crystal, space group, system, theory, remark, C_Q(¹¹B) [MHz], asymmetry of the EFG tensor, N↑ − N↓ in the atom's Voronoi cell [electrons], PAW-sphere s spin population of the atom [electrons], p-orbital spin population in the atom's PAW sphere [electrons]
h-BN, "P63/mmc, #194", "(V_N + H_i) complex, at the measured lattice, charge +1, spin 1/2, about Cs symmetry, nucleus: B with 2 N at 1.39 to 1.40 Å, with the most spin, mean of 2 alike", DFT-HSE06, this charge is never the stable one, -4.17, 0.35, 0.309, 0.034, 0.130